HISS predicts that the (0001) facet of Pd2SnSe3 [P-3m1] (t_film = 10.0 Å) has a density of states within about 0.2 eV of the Fermi level of 0.482 states/eV per atom.